Computed values

Crystal & Space group & System & Theory & Remark & Result & experiment \\
\hline
YWSbO6 & P212121 & (010) surface & r²SCAN & - & ionization potential 5.95 eV & - \\
Sr$_7$Bi$_2$Sn$_{23}$O$_{32}$ & P1 & - & HSE06 & - & E$_f$ -1.56 eV per atom & - \\
ReAu$_{11}$Bi$_6$Sb$_{12}$Te$_6$ & P$\bar{3}$ & - & r²SCAN & - & shear elastic modulus 21 GPa; elastic modulus (E) 58 GPa & - \\
potassium plumbite & P$\bar{1}$ & - & HSE06 & - & calculated VBM–CBM gap 2.73 eV & - \\
lead selenate & C2/c & - & G0W0@r2SCAN, before the exciton & - & calculated G₀W₀ quasiparticle gap (excitonic effects neglected) 5.27 eV & - \\
AlNb8B7O32 & I-42m & - & r2SCANh & - & E$_f$ -2.83 eV per atom & - \\
triiron tetraselenide & Fd$\bar{3}$m & - & r²SCAN & - & E$_f$ -0.36 eV per atom & Fe3Se4 (C2/m): formation enthalpy -212.2 kJ/mol, or -0.3142 eV/atom \\
MgBeSi$_2$C$_3$ & P6$_3$/mmc & - & HSE06 & - & calculated VBM–CBM gap 2.37 eV & - \\
CsCl-type ScPd & - & (111) slab & r²SCAN & - & surface energy 1.46 J m⁻² & - \\
Ba3Rh2O9 & R-3c & - & r²SCAN & - & bulk modulus B$_0$ 80 GPa & - \\
Ca$_8$Ta$_{16}$O$_{31}$ & Pm & - & r²SCAN & - & E$_f$ -2.85 eV per atom & - \\
Li$_2$CaTiO$_4$ & Pnma & - & r²SCAN & - & shear elastic modulus 32 GPa; elastic modulus (E) 82 GPa & - \\
NiGeTeO$_6$ & P4$_2$nm & - & HSE06 & - & calculated VBM–CBM gap 2.85 eV & - \\
LaYCdSe4 & Imma & (121) surface & r2SCAN+rVV10 & - & surface energy 0.64 J m⁻² & - \\
Fe3Ru & Fm-3m & - & r²SCAN & - & E$_f$ 0.05 eV per atom & - \\
Cu$_2$Cd$_2$Zn$_5$GeS$_{10}$ & Pmm2 & - & r²SCAN & - & optical dielectric constant calculated with r2SCAN 7.99 & - \\
Ca$_3$Zr$_4$O$_4$ & P$\bar{3}$m1 & - & r²SCAN & - & bulk modulus B$_0$ 119 GPa & - \\
K$_3$Pd$_8$Hg & R3m & - & r²SCAN & - & total magnetic moment per atom 0.00 Bohr magnetons per atom & - \\
SmPaO$_4$ & R$\bar{3}$m & - & r²SCAN & 4f moments left out & total magnetic moment per atom 0.00 Bohr magnetons per atom & - \\
BaZn(O$_2$)$_2$ & I$\bar{4}$2d & - & r²SCAN & - & E$_f$ -1.35 eV per atom & - \\
aluminum antimonate & Pna2$_1$ & gap: G0W0, wavelength: 589, thickness: 500 & r2SCAN+rVV10 with independent particles and G0W0's gap, at long wavelengths & - & independent-particle refractive index in the long-wavelength limit 1.84; Δn(ω→0) in the IPA 0.055 & - \\
KBa$_3$BiTe$_2$ & Cc & neutral V$_{\mathrm{Te}}$ center & r²SCAN & - & ΔM$_{tot}$ per vacancy 0.00 μ_B & - \\
KHf$_{12}$B$_{16}$Bi$_7$ & P3m1 & - & r2SCAN+rVV10 & - & average surface energy γ$_{avg}$ of the Wulff particle 0.59 J m⁻²; percentage of total facet area from the dominant form in the equilibrium morphology 76 %; Wulff shape flatness 6.56; elongation of the equilibrium crystal habit 1; Wadell sphericity of the Wulff polyhedron 0.55; formation energy of a 5 nm nanoparticle -0.642 eV per atom & - \\
TaWN & P4/nmm & - & r2SCAN+rVV10 & - & bulk modulus B$_0$ 347 GPa & - \\